We ran r2SCAN+rVV10 on PbZnB2O5 in C2 and found that its net moment is 0.00 μB per atom.
When Sc4CoPt3 in Pmmm is calculated with DFT (r2SCAN), the net moment is 0.00 μB per atom.
We ran DFT (r2SCAN) on Dy3CoO6 in Cmc21 (remark: 4f moments left out) and found that its net moment is 0.40 μB per atom.
We ran DFT (r2SCAN) on Sc3P2Se in P-3m1 and found that its net moment is 0.00 μB per atom.
When Ba24Cr7O44(SO4) in Cm is calculated with DFT (r2SCAN), the net moment is 0.00 μB per atom.
We ran DFT (r2SCAN) on SmPdGa in Pnma (remark: 4f moments left out) and found that its net moment is 0.00 μB per atom.
We ran DFT (r2SCAN) on ScBO3 in C2/c and found that its net moment is 0.00 μB per atom.
We ran DFT (r2SCAN) on TlNiS in P4/nmm (remark: the magnetic order is undecided) and found that its net moment is 0.00 μB per atom.
We ran DFT-PBEsol on Y4Sb3Se in Cmmm and found that its net moment is 0.00 μB per atom.
We ran DFT (r2SCAN) on TlNi3S3 in P63/m and found that its net moment is 0.00 μB per atom.
We ran DFT (r2SCAN) on CsHf2Sb3O12 in R-3c and found that its net moment is 0.00 μB per atom.
When ReTe8Se7O32 in P1 is calculated with DFT (r2SCAN) (remark: the magnetic order is undecided), the net moment is 0.02 μB per atom.